Computed values

wurtzite GaN in P63mc, fluorine dopant on a nitrogen site paired with an indium dopant on a gallium site / r2SCAN / minimum energy found with respect to the nearest pair for charge +2 and defect–defect distance 3.23 Å 0.08 eV / minimum energy found with respect to the nearest pair for charge +2 and defect–defect distance 3.73 Å 0.12 eV / minimum energy found with respect to the nearest pair for charge +2 and defect–defect distance 3.74 Å 0.12 eV / minimum energy found with respect to the nearest pair for charge +2 and defect–defect distance 4.54 Å 0.14 eV
monoclinic HfO2 in P21/c, F on O's site next to N on O's site / r2SCAN / minimum energy found with respect to the nearest pair for charge 0 and defect–defect distance 3.56 Å 0.13 eV / minimum energy found with respect to the nearest pair for charge 0 and defect–defect distance 4.03 Å 0.05 eV / minimum energy found with respect to the nearest pair for charge 0 and defect–defect distance 4.17 Å 0.07 eV / minimum energy found with respect to the nearest pair for charge 0 and defect–defect distance 4.26 Å -0.02 eV / minimum energy found with respect to the nearest pair for charge 0 and defect–defect distance 4.61 Å 0.17 eV / minimum energy found with respect to the nearest pair for charge 0 and defect–defect distance 4.72 Å 0.19 eV